Simulation summary

1. Zr$_2$TaTe$_2$ (I4/mmm): GGA-PBE magnetic moment 0.00 μB/atom
2. Na$_3$Al$_5$P$_6$ (P31m): r2SCAN+rVV10 density 2.27 g/cm³, energy above competing phases 16 meV/atom, cohesive energy 3.78 eV/atom
3. AgPd$_2$Br$_5$ (Fdd2), no spin: r2SCAN+rVV10 density 5.59 g/cm³, cohesive energy 2.76 eV/atom
4. K$_3$VS$_4$ (Cmc2$_1$): r2SCAN+rVV10 mass that the first step gives off as S 7.2 %
5. Tl$_2$CuNiCl$_6$ (P4/mmm): r2SCAN meta-GGA density 5.52 g/cm³, energy above competing phases 43 meV/atom, cohesive energy 3.04 eV/atom, states at Fermi level 0.16 per eV per atom
6. Y2Ti2O5S2 (I4/mmm): r2SCAN meta-GGA magnetic moment 0.00 μB/atom
7. KTlHfO$_3$ (P2$_1$/m): HSE06 hybrid DFT calculated least direct gap 3.20 eV, density 5.84 g/cm³
8. TlI$_7$ (P4/mbm): r2SCAN+rVV10 magnetic moment 0.00 μB/atom
9. TiTa$_2$GaC$_2$ (P6$_3$/mmc), no spin: GGA-PBE density 10.72 g/cm³, cohesive energy 7.33 eV/atom, states at Fermi level 0.32 per eV per atom
10. YNiI (P$\bar{3}$m1): HSE06 hybrid DFT calculated band gap 0.00 eV
11. Rb$_2$CoCrS$_4$ (C2/m): r2SCAN+rVV10 calculated least direct gap 0.60 eV
12. BaPtIn$_2$ (Cmcm): r2SCAN meta-GGA volume 27.1 Å³/atom
13. FeCrS$_3$ (R3c): r2SCAN meta-GGA density 3.99 g/cm³, energy above competing phases 78 meV/atom, cohesive energy 4.13 eV/atom
14. TmAg₃Zn₂ (C222₁): r2SCAN meta-GGA volume 17.5 Å³/atom
15. Nb(BO$_3$)(TeO$_3$) (P$\bar{1}$): HSE06 hybrid DFT calculated least direct gap 4.46 eV, density 4.02 g/cm³, energy above competing phases 47 meV/atom
16. CoFeS$_4$ (P2$_1$/c): r2SCAN meta-GGA formation energy -0.47 eV/atom
17. K$_2$Mn$_2$FeS$_4$ (C222): GGA-PBE formation energy -0.86 eV/atom
18. Na$_8$Cd$_3$S$_7$ (R3): r2SCAN meta-GGA calculated least direct gap 2.30 eV
19. α-AgAlO$_2$, start: r²SCAN: G0W0 from r2SCAN least direct gap by G0W0 from r2SCAN 4.15 eV, excess of the least direct gap over the band gap by G0W0 from r2SCAN 1.16 eV
20. LaNiSn3 (Pm-3m): r2SCAN meta-GGA density 7.30 g/cm³, energy above competing phases 357 meV/atom, cohesive energy 3.90 eV/atom, states at Fermi level 0.74 per eV per atom
21. KNaV$_2$N$_4$ (Pmma): mBJ calculated excess of the least direct gap over the band gap in mBJ 0.00 eV
22. KNiO$_2$ (I$\bar{4}$2d): r2SCAN+U formation energy -1.20 eV/atom
23. LaIrGe (P6$_3$/mmc): GGA-PBE volume 22.7 Å³/atom
24. MgAgGa (Pnma): r2SCAN meta-GGA bulk modulus 69 GPa